Formula & Symmetry & Case & Functional & Magnetic ions' share of the states at the poorer edge of the gap by DMFT, taken as 0 if there is no gap or a wide band sets it [%] \\
\hline
As2 Pd13 & P-1, triclinic & - & PBEsol+DMFT at 600 K with a fixed double counting & 0.00 \\
Ca1 N10 Sr4 Ti4 V1 & P21/m, monoclinic & double counting: following, bands: pbesol, kelvin: 600 & PBEsol+DMFT at 600 K & 0.00 \\
Cr1 Ge1 Zr1 & Pnma, orthorhombic & double counting: fixed, bands: r2scan, kelvin: 600 & r²SCAN+DMFT at 600 K with a fixed double counting & 0.00 \\
Fe5 Ge1 Si4 & P-3m1, trigonal & - & PBEsol+DMFT at 600 K with a fixed double counting & 0.00 \\